GGA-PBEsol run on hawleyite (CdS), (111)-plane biaxial strain: +1.5%, cell clamped out of plane (remark: doubtful) finished: static dielectric constant ε_0 = 10; vs lab value: unstrained CdS (wurtzite, P63mc): static permittivity 8.7 (298 K, clamped)